Simulation summary

According to HSE, double perovskite Sr2YOsO6 has a calculated bandgap energy of 2.17 eV. At the r²SCAN level, orthorhombic RbSn3As3 (Pnma) shows a calculated bandgap energy of 0.91 eV. According to HSE, rhombohedral IrSb6O12 (R-3) has a calculated bandgap energy of 1.30 eV. At the HSE level, tetragonal CuGa2AsTe2 (I-4m2) shows a calculated bandgap energy of 0.93 eV. At the DD-r2SCANH with spin-orbit coupling level, orthorhombic Mg2InSbN4 (Pmn21) shows a calculated bandgap energy of 2.71 eV. According to HSE, alpha'-Sr2SiO4 (Pnma) has a calculated bandgap energy of 6.24 eV. According to r²SCAN, orthorhombic MgCrVO4 (Imma) has a calculated bandgap energy of 0.57 eV. According to r2SCANh, cubic In2Ti2O7 (Fd-3m) has a calculated bandgap energy of 1.91 eV. At the HSE level, monoclinic Cu2HgSiTe3S (Cm) shows a calculated bandgap energy of 0.89 eV. At the DD-r2SCANH with spin-orbit coupling level, monoclinic Cu2B2Se3S (C2) shows a calculated bandgap energy of 2.36 eV. According to TASK, orthorhombic Dy2ZrS5 (Pnma) (remark: 4f levels left out) has a calculated bandgap energy of 2.11 eV. According to r2SCAN+rVV10, cubic MgPdZn2 (Fm-3m) has a calculated bandgap energy of 0.00 eV. According to HSE, monoclinic Sr3GeBr2 (C2/m) has a calculated bandgap energy of 0.64 eV. According to r²SCAN, triclinic Ag2CdZn3Ga2S8 (P1) has a calculated bandgap energy of 2.00 eV. At the HSE level, cubic In4GeSe4 (Pa-3) shows a calculated bandgap energy of 1.47 eV. At the r²SCAN level, tetragonal Y2Mg3 (I4/mmm) shows a calculated bandgap energy of 0.00 eV.